Simulation summary

| Formula | Symmetry | Case | Theory | Remark | Result |
|---|---|---|---|---|---|
| β-Si3N4(0001) with 6.0 NH2 and 6.0 NH per nm² | - | Ta atom (in C8H21N3Ta; bonded to 3 N, and to N of the surface) of the adsorbed product of the step N-Ta(NtBu)(NEt2)2* + NH3 → N-Ta(NtBu)(NH2)(NEt2)* + HNEt2 (earlier: Ta(NtBu)(NEt2)3 binds at N-H and loses NEt2 as HNEt2), coverage 0.67 per nm² | PBEsol ΔSCF on r2SCAN+rVV10 geometries | its lab check passed, but had no case like this; its calibration, in a metal, may not carry over; the product may have lower forms; less sure for a transition metal in a compound | Ta 4f7/2 BE (vs. E$_{vac}$ of the adsorbate-free surface, one-point calibration to experiment) 28.01 eV |
| Al(CH3CH(CH2)CH3)3 adsorbed on Al-terminated RuAl(100) precovered with 1.9 (EtCp) per nm² | - | 1.61 nm² cell | RPBE//rev-vdW-DF2 | the same calculation in rev-vdW-DF2 missed its lab check on clean surfaces; the layer rearranges into a lower form than its reference | adsorption energy E$_{ads}$ (negative = bound) 0.67 eV |
| uncovered amorphous Al$_2$O$_3$ surface | - | ligand transfer O* + CF4 → O-CF3* + F*, which hands F to a top Al atom (originally bonded to 3 O), 1.11 nm² cell | r2SCAN+rVV10 | not checked against measurements; one patch of a glass that a learned potential made | pre-reaction adsorption energy, negative for a bound state -0.33 eV; energy of the product relative to the separated reactants -2.49 eV |
| thermal ALD of ruthenium on (10$\bar{1}$1)-oriented ruthenium by sequential exposure to Ru(dmpd)2 and O$_2$ | - | doses: 10 Pa for 2 s then 100 Pa for 10 s, with 5 s purges, dmpd: 2,4-dimethylpentadienyl | a mean-field microkinetic model on r2SCAN+rVV10//rev-vdW-DF2 (worse than guessing on published processes) | this model missed its lab check; the model has no sink for the precursor's carbon, so any that stays limits growth; saturation is unsure, as dense layers rebuild the surface | T$_{min}$ of the ALD window (scan range 50–400 °C) 225 °C |
| bare Ge(001)-2×1 | - | band of the scissor of SiH2 bonded to C and Ge (one mode per cell) at the reacting site after the step SiH3CH3(g) → SiH2CH3* + H* (at the two atoms of one dimer (bare Ge and bare Ge)), 2.6 nm² cell | PBEsol | not checked against measurements; the product may have lower forms | IR intensity per cell with the field normal to the surface 2.1 km/mol |
| a parallel bilayer of CdCl2 midway between AbC AbC and AbC BcA stacking | - | sites lettered from the bottom, anions in capitals | optB86b-vdW | not checked against measurements | total energy relative to the AbC AbC-stacked bilayer 13.90 meV per unit cell; interlayer spacing d (between the facing atomic planes) 3.076 Å |
| orthorhombic Hf0.5Zr0.5O2(100) on amorphous SiO2 | - | O atom (bonded to 2 Si at 1.62 to 1.64 Å with an angle of 114°; 2.5 Å from the defect's centre; 4.4 Å into the amorphous SiO2 from the interface) at an O vacancy (charge 0; 5.7 Å into the amorphous SiO2 from the interface) in a stack | r2SCAN ΔSCF on HSE06 geometries | atoms' shifts narrowly missed their lab check; one small model of the interface; the alloy is an ordered stand-in; includes this model's interface dipole | ΔBE O 1s vs. the mean reference line in pristine orthorhombic Hf$_{0.5}$Zr$_{0.5}$O$_2$ 1.35 eV |
| As2Se3 | C2/m | interstitial Li | DD-RSH-CAM | - | d$_{min}$(Li–Se), q = +1 2.67 Å |
| RuAl(001)/KNbO$_3$(001)/RuAl(001) capacitor (P4mm film, Ru-terminated electrodes) under short-circuit boundary conditions | - | 16 cation planes thick, ending in NbO2 below and KO above, CsCl-type RuAl strained to fit the film, abrupt single-domain model, polarized toward the top interface, at the interface that the polarization points toward | r2SCAN+rVV10 | not checked against measurements; the electrode is strained by up to 5.8% | interface distance d from the film's terminal cations to the electrode's first atomic layer 2.48 Å; buckling Δz of the first electrode plane 0.35 Å; Q$_{Bader}$/A of the electrode's nearer half 0.92 e/nm²; mean O Bader charge (outermost O sites of the film) -1.14 e; maximum height of the film's O atoms above its outermost cation plane 0.22 Å |
| gaseous PtCp2 | - | name: bis(cyclopentadienyl)platinum | ωB97M-V//ωB97X-D3(BJ) | - | C 2p AO contribution to the ionized MO (vertical ionization) 50 %; Pt 5d AO contribution to the ionized MO (vertical ionization) 38 %; Pt 6s AO contribution to the ionized MO (vertical ionization) 10 %; √⟨r²⟩ of the orbital emptied upon vertical ionization 2.2 Å |
| Si$_3$H$_8$* → SiH$_3$SiH$_2$SiH$_2$* + H* step on CoSi$_2$(111) with Si termination and 3.4 EtCp per nm² preadsorbed | - | 1.49 nm² cell | r2SCAN+rVV10//rev-vdW-DF2 | the same calculation in rev-vdW-DF2 missed its lab check on clean surfaces' barriers; the layer has a lower arrangement that the search missed; the barrier may be too high, as the path starts above the reactants' lowest state; the clean surface's cell may differ in width; the clean surface's value is doubtful | change in transition-state energy from the clean surface, with both energies relative to the gas 1.50 eV |
| wurtzite AlN | P63mc | Sc on Al's site next to a vacancy of N, charge -1, spin 1, about Cs symmetry, nucleus: Al with 4 N at 1.89 to 1.90 Å, 4.84 Å from the atom with the most spin | DD-PBE0 on HSE06 geometries | - | ²⁷Al quadrupolar coupling constant 1.75 MHz; atomic spin population (Voronoi partitioning) 0.009 electrons |
| protonolysis reaction SiCl$_3$CH$_3$(g) + HCl(g) → SiCl$_4$(g) + CH$_4$(g) | - | - | ωB97X-D3(BJ) | - | activation entropy ΔS‡ at 298 K and 1 bar for the singlet pathway from isolated reactants -147.7 J/(mol K); zero-point energy correction to the activation enthalpy from separated reactants (singlet pathway) 1.8 kJ mol⁻¹ |
| AbC BaC-stacked PtSSe on ZrS$_2$, with PtSSe ordered S-Pt-Se from the bottom | - | sites lettered from the bottom, anions in capitals, strained to a common lattice | LDA | not checked against measurements | energy referenced to the AbC AcB stacking order 12.93 meV per unit cell; interlayer spacing d (between the facing atomic planes) 2.761 Å; electrostatic potential jump from the vacuum below to the vacuum above 442.1 mV; ω$_{shear}$ (rigid layers) 16.8 1/cm; layer-breathing mode (LBM) frequency for rigid layers 33.4 1/cm |
| amorphous In-Ga-Zn-O (In:Ga:Zn = 2:1:3) | - | O atom (of a hydroxyl; neighbours Ga at 2.02 Å (which has 6 O), Zn at 2.08 Å (4 O); H at 0.987 Å; 0.99 Å from the defect) at interstitial H (charge +1; as a hydroxyl; nearest metals Zn at 2.3 Å, Ga at 2.5 Å, Ga at 2.6 Å, In at 2.6 Å and In at 2.9 Å) | HSE06 ΔSCF on r2SCAN geometries | a learned potential made the glass; without the cell's charged background, about 0.2 eV higher per unit of positive charge | O 1s chemical shift in binding energy, referenced to the average of all O sites in the defect-free film 1.19 eV |
| osmium | No. 194 | solute Ni atoms | optB86b-vdW on r2SCAN geometries | the same calculation in r2SCAN missed its lab check on differences between solutes | equilibrium E$_a$ for diffusion via vacancies, from the ground-state site 5.80 eV |
| gaseous Sb(OEt)3 | - | name: triethoxoantimony | G0W0@ωB97X-D3(BJ)//ωB97X-D3(BJ) | not checked against measurements | binding energy of occupied level 20, counted from the highest, with levels of like energy grouped 23.9 eV; binding energy of occupied level 21, counted from the highest, with levels of like energy grouped 30.0 eV; binding energy of occupied level 22, counted from the highest, with levels of like energy grouped 30.7 eV |
| a-Ga-Zn-O (cation ratio Ga:Zn = 1:1) | - | O atom (bonded to 2 Ga and 2 Zn; to 2 Ga and 1 Zn without the defect; 3.93 Å from the defect) at interstitial H (charge +1; as a hydroxyl; nearest metals Ga at 2.4 Å, Ga at 2.4 Å, Zn at 2.5 Å, Zn at 2.6 Å and Zn at 2.9 Å) | r²SCAN | such values missed their lab check; a learned potential made the glass | nuclear quadrupole coupling constant C_Q of ¹⁷O 2.51 MHz; asymmetry parameter η of the electric field gradient tensor 0.63 |
| NbP | I41md | cleavage on the (001) plane, NbAs-type structure, cut between atomic planes 1.91 Å apart, with Nb outermost on one side and P on the other | r²SCAN | r2SCAN probably overstates the clean faces' magnetism | energy per unit area to pull the two half-crystals rigidly apart by 0.15 Å 0.138 J/m²; energy per unit area to pull the two half-crystals rigidly apart by 0.3 Å 0.482 J/m²; energy per unit area to pull the two half-crystals rigidly apart by 0.45 Å 0.937 J/m²; energy per unit area to pull the two half-crystals rigidly apart by 0.6 Å 1.431 J/m²; energy per unit area to pull the two half-crystals rigidly apart by 0.8 Å 2.080 J/m²; energy per unit area to pull the two half-crystals rigidly apart by 1.05 Å 2.805 J/m² |
| amorphous In-Ga-Zn-O (In:Ga:Zn = 1:4:1) | - | 21 non-hydroxyl O atoms (those within 4 Å of the defect) at an O vacancy holding two H (charge +2; as one H on metal and a hydroxyl; the missing O was bonded to 1 In, 1 Ga and 1 Zn; nearest metals Ga at 2.1 Å, Zn at 2.2 Å, In at 2.7 Å, Ga at 2.8 Å and Zn at 3.1 Å) | r²SCAN | not checked against measurements; a learned potential made the glass; without the cell's charged background, about 0.2 eV higher per unit of positive charge | average initial-state O 1s core-level binding energy shift relative to the same atoms in the defect-free structure 0.26 eV |
| rutile titanium(IV) oxide | - | F–Al complex (F$_{\mathrm{O}}$–Al$_{\mathrm{Ti}}$), charge +1, spin 1/2, about C1 symmetry, nucleus: Ti with 6 O at 1.86 to 2.16 Å, 2.16 Å from the atom with the most spin | PBEsol on HSE06 geometries | - | isotropic hyperfine parameter a for ⁴⁷Ti 1.94 MHz; dipolar hyperfine constant T for ⁴⁷Ti (A∥ = a$_{iso}$ + 2T) -0.16 MHz; ⁴⁷Ti QCC -13.7 MHz; atomic spin population (Voronoi partitioning) -0.019 electrons |
| gaseous CoCp(CO)(N2)⁻ | - | doublet, in loosely held pieces, anion of: carbonyl(cyclopentadienyl)(dinitrogen)cobalt | ωB97X-D3(BJ) | - | closest Co-C distance 1.687 Å; closest Co-N distance 3.946 Å |
| wurtzite CdSe, space group P6₃mc (No. 186), doped with Ga at 2.78% of the Cd sites (4.9×10^20 cm^-3) | - | periodic array of neutral dopants, at the undoped r2SCAN+rVV10 lattice, no spin-orbit coupling | TASK on r2SCAN geometries | not checked against measurements | free electrons per dopant 1 |
| InGaZnO$_4$ in a low-density amorphous state at 4.75 g/cm³ | - | Zn atom (bonded to 3 O; 2.50 Å from the defect) at two interstitial H from a split H2 (charge 0; as one H on metal and a hydroxyl; the metals nearest to either H are Zn at 1.6 Å, Ga at 2.5 Å, Zn at 2.5 Å, Ga at 3.2 Å and In at 3.7 Å) | r²SCAN | such values missed their lab check; a learned potential made the glass | ⁶⁷Zn NQCC (C_Q) 54.8 MHz; asymmetry parameter η of the electric field gradient tensor 0.16 |